Calculated properties

Within HSE06, NiSnO3 (R-3) (-0.75% uniaxial strain along [11-20]) is found to have a maximum site-projected spin moment of 1.755 μ_B, a strain-induced change in total energy of 0.455 meV per atom and a uniaxial normal stress (compression negative) of -1.742 GPa.

ordered AlP0.4As0.6 (Imm2, no. 44) was studied in PBEsol, where its static dielectric constant ε0 equals 11.